Compound & Symmetry & Functional & Remark & Energy of formation [eV per atom] & lab value \\
\hline
Mg$_4$Sn$_3$GeN$_8$ & No. 1 & DFT (LDA) & doubtful: it includes the strain energy of another functional's geometry & -0.84 & - \\
SrCaRhGa & R3m & DFT-r2SCAN & - & -0.53 & - \\
LiSrN & P42/mmc & r²SCAN+rVV10 & - & -0.67 & - \\
Sc$_2$In$_2$GaN$_5$ & No. 12 & DFT (LDA) & doubtful: it includes the strain energy of another functional's geometry & -0.98 & - \\
tetragonal AgGaS$_2$ & - & DFT-PBEsol & - & -0.53 & formation enthalpy = -302.8 kJ/mol (298 K, EMF) \\
LiBSiS$_4$ & No. 82 & DFT (LDA) & doubtful: it includes the strain energy of another functional's geometry & -0.85 & - \\
LaTi2Al4 & I4/mmm & OFR2 & - & -0.39 & - \\
CuNiSn$_4$ & No. 166 & r²SCAN+rVV10 & - & -0.05 & - \\
TiNbGaC & P63mc & DFT-HSE06 & - & -0.83 & - \\
K2BiF6 & P-3m1 & DFT-HSE06 & - & -2.43 & - \\
RbK4CuO2Te & P4/mmm, #123 & r²SCAN+D4 & - & -1.21 & - \\
Pb$_3$ZnSSe$_3$ & No. 38 & DFT-HSE06 & - & -0.57 & - \\
BiRhBr6 & C2 & HSE06+D3(BJ) & - & -0.88 & - \\
SrCu2 & P6/mmm & BEEF-vdW & - & -0.14 & - \\
WMo$_3$N$_4$ & No. 164 & DFT (LDA) & - & -0.79 & - \\
Cu$_3$ScAl$_2$O$_6$ & No. 12 & rSCAN & doubtful: it includes the strain energy of another functional's geometry & -2.41 & - \\
Cd2HgSe2S & Cm & DFT-r2SCAN & - & -0.60 & - \\
IrCu & P4mm & PET-OMat-S (machine-learned potential) & - & 0.12 & - \\
Pb$_6$ZnTe$_7$ & No. 139 & MACE-MPA-0 (machine-learned potential) & - & -0.37 & - \\
Sc$_3$In$_3$TiSe$_8$ & No. 166 & DFT-PBEsol & - & -1.17 & - \\
TaAu$_3$ & No. 123 & mBEEF & - & -0.12 & - \\
Sn$_3$CdSSe$_3$ & No. 160 & DFT-HSE06 & - & -0.43 & - \\
Sn3S5Te & P3m1 & vdW-DF3-opt1 & - & -0.42 & - \\
LaAl$_2$B$_2$ & No. 164 & r²SCAN+D3(BJ) & - & -0.19 & - \\
Au$_3$CuCl$_4$ & No. 121 & mBEEF & - & -0.04 & - \\
MgBeSi2P4 & I-4 & DFT-PBEsol & - & -0.35 & - \\
Li$_2$CdGeSe$_2$Te$_2$ & No. 5 & DFT-PBEsol & - & -0.59 & - \\
Mg$_3$ZnO$_4$ & No. 123 & AM05 & - & -2.41 & - \\
W3Pd & Pm-3n & PET-OMat-S (machine-learned potential) & - & 0.21 & - \\
PtNiSi & No. 131 & DFT-r2SCAN & - & -0.57 & - \\
TaWAl$_2$ & No. 6 & DFT (LDA) & - & -0.14 & - \\
AuCuSn & No. 44 & vdW-DF3-opt2 & doubtful: it includes the strain energy of another functional's geometry & 0.01 & - \\